| Crystal | Space group | Case | Theory | Result |
|---|---|---|---|---|
| Y3Se2 | P-3m1 | tellurium-for-selenium substitution, substitution level 1/14 | DFT-r2SCAN | lattice constant a 3.937 Å; lattice constant c 10.01 Å; mean distance from the doped site to its 6 nearest neighbours 3.030 Å; change in volume per atom 1.264 % |
| SnSi3C2Ge2 | C2 | - | DFT-r2SCAN | lattice constant a 11.04 Å; lattice constant b 5.087 Å; lattice constant c 5.171 Å |